{"formula": "hydroxylated α-cristobalite SiO₂(101) (4.9 OH/nm², single silanols)", "case": "etch step (*NH)SiF2(CH3) + HCl(g) → *NH2 + SiClF2(CH3)(g) (HCl breaking the last Si-N back bond), 1.63 nm² supercell", "xc": "r²SCAN+rVV10", "remark": "this method missed its lab check on barriers; a higher saddle may lie on the way; the saddle covers only a later part of the step", "reaction barrier measured from the adsorbed initial state [eV]": 0.40, "E(TS) − E(separated reactants) [eV]": 0.08, "overall barrier height (greatest energy of any state above any preceding one, desorption steps included) [eV]": 0.49}
{"formula": "H-covered Ge(111) with one adatom bound to each topmost Ge", "case": "etch step Cl2(g) → Cl (on a further Ge) + Cl (on a further Ge), with the surface's Ge-Ge and Ge-Ge parted, and Ge-H formed (the first reaction of Cl2 near the Ge-Ge back bond of (*Ge)GeCl3; once the site has reacted with 2 HCl), 1.25 nm² supercell", "xc": "r²SCAN+rVV10", "remark": "this method missed its lab check on barriers; another bond may react more easily", "reaction barrier measured from the adsorbed initial state [eV]": 0.62, "E(TS) − E(separated reactants) [eV]": 0.30, "E_a (reverse) [eV]": 1.12, "effective barrier (largest energy rise from an earlier to a later state along the pathway) [eV]": 0.62}
{"formula": "β-Si₃N₄(0001) with a mixed termination of 6.0 NH₂ nm⁻² and 6.0 NH nm⁻²", "case": "etch step (*N)2(*NH)SiF + HF(g) → (*N)2SiF2···*NH2 (HF adding across the Si-N back bond (to *NH); biaxially strained by +2%), 1.56 nm² supercell", "xc": "HSE06-D3(BJ)//r²SCAN+rVV10 with a ωB97M-V cluster correction", "remark": "r2SCAN+rVV10 missed its lab check on barriers; a higher saddle may lie on the way", "reaction barrier measured from the adsorbed initial state [eV]": 1.38}
{"formula": "dimerized Si(100)-(2×1) with one terminal Si-F bond per dimer atom", "case": "etch step Cl2(g) → Cl (on a further Si and a further Si) + Cl (on the site's own Si), with the surface's Si-Si parted (the first reaction of Cl2 near the Si-Si back bond of (*Si)2SiF2; once the site has reacted with 1 F2), 1.18 nm² supercell", "xc": "r²SCAN+rVV10", "remark": "this method missed its lab check on barriers; a lower path may exist; another bond may react more easily", "reaction barrier measured from the adsorbed initial state [eV]": 0.35, "E(TS) − E(separated reactants) [eV]": 0.12, "E_a (reverse) [eV]": 1.50, "effective barrier (largest energy rise from an earlier to a later state along the pathway) [eV]": 0.35}